Simulation summary

Crystal & Space group & Functional & Energy of formation [eV per atom] \\
\hline
Ag2AuIn5Bi & Ima2 & r2SCAN & -0.07 \\